First-principles data

scalar-relativistic CCSD(T) predicts that an isolated pair of neutral Pd and Ir atoms (lowest electronic state found, relative to the separate atoms) (remark: not checked against measurements; lacks spin-orbit coupling, which matters here) has an interatomic potential at 1.1 Å of 156.9 eV, an interatomic potential at 1.2 Å of 97.94 eV, an interatomic potential at 1.3 Å of 61.41 eV, an interatomic potential at 1.4 Å of 37.81 eV, an interatomic potential at 1.5 Å of 22.84 eV and an interatomic potential at 1.6 Å of 13.41 eV. r2SCAN meta-GGA predicts that H_i defect in amorphous In-Ga-Zn oxide, cation ratio In:Ga:Zn = 2:2:1 (simulation cell of 168 atoms, sample ID 4, Fermi level at the conduction band bottom, energies vs. ½H₂) (remark: a learned potential made the glass; not checked against measurements) has an E_f at the most stable site (q = +1) of -1.15 eV and a ΔEf(q = -1) at the lowest-energy site, with q = -1 limited to the hydride of 0.48 eV.